Simulation summary

compound	space group	case	method	remark	result	observed
rhombohedral tantalum carbide Ta₃C₂	R3̄c, No. 167	-	r²SCAN	-	bulk resistivity times mean free path, ρ_0λ 13.2 10⁻¹⁶ Ω m²; resistivity × electron MFP, best axis 8.7 10⁻¹⁶ Ω m²; ρλ figure of merit along the least favorable axis 17.9 10⁻¹⁶ Ω m²; signed spin polarisation of the current (majority +, minority −) 0.00 %	-
trigonal nickel silicide Ni₂Si	P3̄m1, No. 164	-	r²SCAN	-	shear modulus μ 64 GPa; modulus of elasticity 173 GPa	Ni2Si (Pnma): Young's modulus = 160.88 GPa
Mn2Si	I4/mmm	-	r²SCAN	-	theoretical density 6.38 g/cc; E_hull (compound itself excluded from the hull) 141 meV/atom; cohesion energy 3.91 eV per atom; DOS at the Fermi level 0.30 per eV per atom	Mn2Si (phase not stated): density = 6.2 g/cm³ (288 K)
orthorhombic intermetallic KCuAu₄(1 1 0) surface	Cmmm, No. 65	-	r²SCAN	-	specific surface energy 0.75 J/m2	-
Ti3NbGaGe7	Pmm2	-	r²SCAN	-	theoretical density 7.00 g/cc; E_hull (compound itself excluded from the hull) 36 meV/atom; cohesion energy 4.60 eV per atom; DOS at the Fermi level 0.26 per eV per atom	-
tetragonal TlInTeO₆(2 0 1) surface	P4₂nm, No. 102	-	r2SCAN+rVV10	-	specific surface energy 1.35 J/m2	-
orthorhombic Be₂GaPN₄	Pmn2₁, No. 31	-	r²SCAN	-	ΔH_f -1.06 eV per atom	-
triclinic Hf₁₀TaNbSi₂₀As₄(1 0 0) surface	P1̄, No. 2	-	the study of adsorption in HSE06+D4 (starting from r2SCAN's structures)	-	adsorption energy ΔE_H calculated with HSE06+D4 -0.53 eV; adsorption energy E_ads of OH calculated using HSE06 with the D4 dispersion correction 0.12 eV; HSE06-D4 adsorption energy of H relative to that of OH -0.65 eV	-
trigonal C₃HB₂N₂	P3̄m1, No. 164	-	HSE06	-	theoretical direct band gap 4.18 eV	-
monoclinic Ga₇BN₈	Cm, No. 8	-	r²SCAN	-	magnetic moment 0.00 μ_B/atom	-
tetragonal copper mercury aluminum telluride Cu₃Hg₂Al₃Te₈	P4̄, No. 81	-	r²SCAN	-	bulk elastic modulus 51 GPa	-
AgZnGaTe3	Cm	-	HSE06 with spin-orbit coupling	-	theoretical electronic band gap 0.83 eV	-
monoclinic CuGaSi₂O₆	C2/c, No. 15	-	HSE06	-	theoretical electronic band gap 3.78 eV	-
NiAuGa4	P4/mmm	-	r²SCAN	-	theoretical density 8.86 g/cc; E_hull (compound itself excluded from the hull) 9 meV/atom; cohesion energy 3.53 eV per atom; DOS at the Fermi level 0.32 per eV per atom	-
cubic intermetallic VFeOsAl	F4̄3m, No. 216	-	HSE06	-	theoretical electronic band gap 0.72 eV	-
tetragonal intermetallic Mg₂Ir₂Ga	I4/mmm, No. 139	-	r²SCAN	-	bulk elastic modulus 107 GPa	-
cubic ThP₂O₇	-	-	r²SCAN	-	ΔH_f -2.97 eV per atom	-
trigonal intermetallic MgNi₁₈Pt₃₃Ag₈	P3̄m1, No. 164	-	r²SCAN	-	site magnetic moment (max.) 1.15 Bohr magnetons; saturation magnetisation μ_0M_s 0.00 T; absolute value of the spin polarization at E_F 0.00 %; E(lowest non-FM order) − E(FM) -17.9 meV per magnetic atom	-
trigonal tantalum nitride Ta₇N₉(112̄1) surface	P321, No. 150	-	r²SCAN	-	specific surface energy 2.10 J/m2	-
monoclinic EuIn₂₃As₈Se₂₃Br	Cm, No. 8	-	r2SCAN+rVV10	the magnetic order is undecided	magnetic moment 0.12 μ_B/atom	-
orthorhombic intermetallic LaNiZn	Pnma, No. 62	-	r²SCAN	-	ΔH_f -0.35 eV per atom	-
Ba5In4Se3	I4/mmm	-	r²SCAN	-	theoretical density 5.35 g/cc; E_hull (compound itself excluded from the hull) 52 meV/atom; cohesion energy 3.75 eV per atom; DOS at the Fermi level 0.20 per eV per atom	-
ThCoGe2	Cmcm	-	r²SCAN	-	magnetic moment 0.00 μ_B/atom	-
hexagonal gallium tungsten molybdenum telluride Ga₂W₃Mo₃Te₆	P6̄, No. 174	-	r2SCAN+rVV10	-	magnetic moment 0.00 μ_B/atom	-
Rb2LiCuMg2Te3Se	P1	-	r2SCAN+rVV10	-	magnetic moment 0.00 μ_B/atom	-
triclinic praseodymium osmium bromide Pr₆OsBr₁₀	P1̄, No. 2	-	r2SCAN+rVV10	-	electron effective mass 1.87 m₀	-
orthorhombic WP(1 0 1) surface	-	-	r²SCAN	on (101), O next to W, H to P	r2SCAN energy of H₂O fragments coadsorbed on neighboring sites -0.65 eV	-
trigonal BiCu₂SbS₄(0001) surface	P3m1, No. 156	-	r2SCAN+D4	may be polar	specific surface energy 0.42 J/m2	-
orthorhombic intermetallic FePd₅	Cmmm, No. 65	Vac_Fe (q = 0), Fe-rich conditions	r²SCAN	-	formation energy E_f 1.86 eV	-
NaMg2Zr2N	P-3m1	-	r²SCAN	-	area fraction of the dominant facet family in the Wulff shape 49 %; elongation of the equilibrium crystal shape 1; equilibrium morphology sphericity 0.82; E_f of a 5 nm nanoparticle -0.482 eV per atom	-
V2Mo2C3	C2/m	(101) surface	r²SCAN	-	specific surface energy 2.02 J/m2	-
monoclinic intermetallic Pd₇PtIn₂Al₂	Pm, No. 6	-	r2SCAN+rVV10	-	ΔH_f -0.69 eV per atom	-